Calculated properties

Mg2BeHgZn2TeS5 (P1) by r2SCAN -> mean nearest-neighbour (NN) distance of sulfur for a coordination number of 4 2.403 Å
Ag2HgGeTe2S2 (C2) by r2SCAN -> mean nearest-neighbour (NN) distance of sulfur for a coordination number of 4 2.501 Å, mean nearest-neighbour (NN) distance of tellurium for a coordination number of 4 2.765 Å